Computed values

## Be1 K1 N1 (No. 64)
vdW-DF2 results
CBM effective mass: 0.42 m0

## O6 Si2 Zr1 (No. 21)
GGA-PBE results
V/N: 17.4 Å³ per atom

## Ag2 Cd1 Ge1 S4 (No. 31)
PBE0 results
theoretical energy gap: 2.51 eV
measured: Ag2 Cd1 Ge1 S4 (orthorhombic, Pna2_1, Pna21): band gap = 2.32 eV

## K1 O6 Sc1 Sn2 (No. 123)
CHGNet 0.3.0 (machine-learned potential) results
softest optical mode frequency at q = 0 (negative if unstable): -179.7 1/cm

## ordered Mg0.5Zn0.5O (No. 156), ε_biax = +3% in the (0001) plane
HSE results
remark: doubtful: it includes the strain energy of another functional's geometry
total energy per atom referenced to zero strain: 21.41 meV per atom

## ordered Hf0.75Zr0.25S2 (No. 12), +0.8% strain applied along the [001] axis
PBE+D3(BJ) results
total energy per atom referenced to zero strain: 0.515 meV per atom
uniaxial stress (tension positive): 1.072 GPa

## C1 Ge5 Si10 (No. 1)
PET-MAD-S 1.6 (machine-learned potential) results
V/N: 19.4 Å³ per atom

## ordered WS0.5Se1.5 (No. 156)
optB88-vdW results
theoretical energy gap: 0.92 eV

## Ca1 O6 Sc2 Zr1 (No. 123)
GGA-PBEsol results
CBM effective mass: 0.74 m0

## Lu1 O3 Y1 (No. 156), P3m1-type order, 33% pairs of dissimilar atoms
GGA-PBE results
formation enthalpy: -3.49 eV/atom

## N8 Si3 Ti3 (No. 174)
PET-OMat-S+D3(BJ) (machine-learned potential) results
bulk modulus B: 177 GPa

## InGa5N6 (R3), -0.8% biaxial strain in the (11-20) plane
GGA-PBE results
lattice parameter a: 5.655 Å
c-axis lattice parameter: 15.87 Å
calculated density: 6.166 g/cc
average nearest-neighbor distance ⟨dNN⟩: 1.976 Å
shortest In–neighbor distance in the first coordination shell: 2.138 Å
maximum distance from In to its first-shell neighbors: 2.139 Å

## C4 Nb1 Ti3 (No. 47)
PET-OMAD-S (machine-learned potential) results
V/N: 10.2 Å³ per atom

## PbSiGe2 (P1), P1 order with 58% unlike pairs
GGA-PBEsol results
theoretical energy gap: 0.00 eV

## ZnCdHg2S2Te2 (P3m1)
Stillinger-Weber (force field) results
V/N: 27.8 Å³ per atom

## Co1 Cu1 (No. 187), -0.8% strain applied along the [11-20] axis
GGA-PBE results
electronic density of states near the Fermi level (within about 0.2 eV): 0.978 states/eV per atom
⟨vF⟩: 3.199 10⁵ m/s
degree of spin polarisation around EF: -64.93 %
maximum local spin moment: 1.597 Bohr magnetons